Calculated properties

With PBE0-D3(BJ), we obtain for gaseous InF3 a molecular dipole moment of 0.02 D, an ε_HOMO of -11.18 eV, a calculated HOMO-LUMO energy gap of 7.74 eV, a zero-point vibrational energy (ZPVE) of 13.5 kJ/mol, a standard-state entropy at 298 K of 309 J/(mol K) and a harmonic frequency of the strongest IR band of 636 cm⁻¹.
With scalar-relativistic r2SCAN, we obtain for a free pair of neutral hydrogen and oxygen atoms (lowest-energy state found, μ > 0 for O(δ+) polarity) a dipole moment with the atoms 0.25 Å apart of -0.98 D, a dipole moment with the atoms 0.3 Å apart of -1.10 D, a dipole moment with the atoms 0.35 Å apart of -1.19 D, a dipole moment with the atoms 0.4 Å apart of -1.25 D, a dipole moment with the atoms 0.45 Å apart of -1.30 D and a dipole moment with the atoms 0.5 Å apart of -1.35 D.
With PBE0-D3(BJ), we obtain for gaseous LaCp3(NH3) a molecular dipole moment of 3.93 D, an ε_HOMO of -5.68 eV, a calculated HOMO-LUMO energy gap of 4.82 eV, a zero-point vibrational energy (ZPVE) of 756.4 kJ/mol, a standard-state entropy at 298 K of 561 J/(mol K) and a harmonic frequency of the strongest IR band of 774 cm⁻¹.
Calculations on gaseous Rh(O2CH)2 (name: bis(formato)rhodium) with ωB97M-V without VV10//ωB97X-D3(BJ) yield a dipole moment μ of 0.01 D.